Calculated properties

* Li4PH (I41/a): DFT (PBEsol) bulk modulus 31 GPa
* rhodium aluminide (RhAl) (#166): r2SCAN meta-GGA bulk modulus 189 GPa